magnesium manganite [Cm] | r²SCAN+U | largest spin moment within a sphere 3.94 μB
ordered Ba<sub>2</sub>CrW<sub>0.5</sub>Mo<sub>0.5</sub>O<sub>6</sub> [R-3m] | r²SCAN+U | largest spin moment within a sphere 2.34 μB